First-principles data

DFT (r2SCAN) predicts that CaCuAg (space group P-6m2) has a field gradient Vzz (Ca) of -0.80 ×10²¹ V/m², a field gradient's asymmetry (Ca) of 0.00, a quadrupole coupling size (Ca) of 0.785 MHz, a highest NQR line (Ca) of 0.168 MHz, a field gradient Vzz (Cu) of 3.81 ×10²¹ V/m² and a field gradient's asymmetry (Cu) of 0.00.
DFT (r2SCAN) predicts that MgPt2 (space group C2/m) has a field gradient Vzz (Mg) of 0.52 ×10²¹ V/m², a field gradient's asymmetry (Mg) of 0.92, a quadrupole coupling size (Mg) of 2.48 MHz and a highest NQR line (Mg) of 0.665 MHz.
r2SCAN+rVV10 predicts that C12H12ClCuN4O4S4 (space group P-1) has a field gradient Vzz (Cu) of 0.53 ×10²¹ V/m², a field gradient's asymmetry (Cu) of 0.92, a quadrupole coupling size (Cu) of 2.80 MHz, a highest NQR line (Cu) of 1.58 MHz, a field gradient Vzz (Cl) of 0.25 ×10²¹ V/m² and a field gradient's asymmetry (Cl) of 0.61.
DFT (r2SCAN) predicts that Y3CuGeS7 (space group P63) has a field gradient Vzz (Ge) of -1.87 ×10²¹ V/m², a field gradient's asymmetry (Ge) of 0.00, a quadrupole coupling size (Ge) of 8.87 MHz and a highest NQR line (Ge) of 1.48 MHz.
r2SCAN+rVV10 gives Sc4Te4Se (space group C2/m) a field gradient Vzz (Se) of -1.56 ×10²¹ V/m² and a field gradient's asymmetry (Se) of 0.63.
DFT (r2SCAN) predicts that YSc2Pd4In (space group R-3m) has a field gradient Vzz (In) of 0.46 ×10²¹ V/m², a field gradient's asymmetry (In) of 0.00, a quadrupole coupling size (In) of 8.65 MHz and a highest NQR line (In) of 1.44 MHz.
DFT (r2SCAN) gives VNi2P2 (space group P-3m1) a field gradient Vzz (V) of -3.77 ×10²¹ V/m², a field gradient's asymmetry (V) of 0.06, a quadrupole coupling size (V) of 4.74 MHz, a highest NQR line (V) of 1.01 MHz, a field gradient Vzz (Ni) of 1.95 ×10²¹ V/m² and a field gradient's asymmetry (Ni) of 0.24.
DFT (r2SCAN) predicts that Pd3Se (space group Immm) has a field gradient Vzz (Se) of 1.09 ×10²¹ V/m² and a field gradient's asymmetry (Se) of 0.49.
DFT (r2SCAN) gives YScPd2 (space group P4/mmm) a field gradient Vzz (Y) of -3.15 ×10²¹ V/m², a field gradient's asymmetry (Y) of 0.00, a field gradient Vzz (Sc) of 1.03 ×10²¹ V/m², a field gradient's asymmetry (Sc) of 0.00, a quadrupole coupling size (Sc) of 5.47 MHz and a highest NQR line (Sc) of 1.17 MHz.
DFT (r2SCAN) gives Sr2NiCu3Sn4 (space group P-4m2) a field gradient Vzz (Sr) of 1.23 ×10²¹ V/m², a field gradient's asymmetry (Sr) of 0.47, a quadrupole coupling size (Sr) of 9.09 MHz, a highest NQR line (Sr) of 1.49 MHz, a field gradient Vzz (Ni) of -0.17 ×10²¹ V/m² and a field gradient's asymmetry (Ni) of 0.00.
DFT (r2SCAN) predicts that Ni3In2Sn (space group P6/mmm) has a field gradient Vzz (Ni) of -3.88 ×10²¹ V/m², a field gradient's asymmetry (Ni) of 0.07, a quadrupole coupling size (Ni) of 15.2 MHz, a highest NQR line (Ni) of 7.60 MHz, a field gradient Vzz (In) of -16.7 ×10²¹ V/m² and a field gradient's asymmetry (In) of 0.00.
DFT (r2SCAN) predicts that ZrPd9In2 (space group P4/mmm) has a field gradient Vzz (Zr) of 0.06 ×10²¹ V/m², a field gradient's asymmetry (Zr) of 0.00, a quadrupole coupling size (Zr) of 0.274 MHz, a highest NQR line (Zr) of 0.082 MHz, a field gradient Vzz (In) of 0.66 ×10²¹ V/m² and a field gradient's asymmetry (In) of 0.00.